First-principles data

At the r2SCAN+rVV10 level, Al2PuBr8 (C2/c) shows a formation energy of -1.41 eV atom⁻¹. At the r2SCAN level, TiTa3C2As2 (P3m1) shows an average interband ε₂ between 800 and 2500 nm of 28. At the r2SCAN level, Ba3H5Cl (Cmcm) shows a formation energy of -1.02 eV atom⁻¹. At the r2SCAN level, Cs2CrTe3O12 (R-3m) shows an energy above the convex hull of 0.0 meV per atom, an E_coh of 4.03 eV atom⁻¹, a crystallographic density Dx of 5.74 g/cm³ and a spin-orbit-corrected formation energy per atom of -1.476 eV atom⁻¹. According to r2SCAN+rVV10, EuZn2Sb2 (P-3m1) has an elastic shear modulus of 20.3 GPa, a Young's modulus of 53.9 GPa, a Poisson's ratio (μ) of 0.33, a crystallographic density Dx of 6.75 g/cm³, a bulk modulus B of 51.3 GPa and an elastic anisotropy (universal index) of 1.6. At the r2SCAN+U level, RbCuFe(PO4)2 (P2_1/c) shows a C11 of 94.3 GPa, a C12 of 60.2 GPa, a C13 of 41.5 GPa, a C22 of 163 GPa, a C23 of 66.5 GPa and a C33 of 193 GPa. At the r2SCAN+rVV10 level, La2InTe (Pmmm) shows an electric field gradient Vzz at In of 12.0 ×10²¹ V/m², an EFG asymmetry (In) of 0.20, an In quadrupolar coupling constant CQ (absolute value) of 223 MHz, a highest In NQR frequency of 37.1 MHz, an electric field gradient Vzz at Te of 3.68 ×10²¹ V/m² and an EFG asymmetry (Te) of 0.34. According to r2SCAN, U3Si2C2 (I4/mmm) has an on-site magnetic moment m_C of -0.08 Bohr magnetons.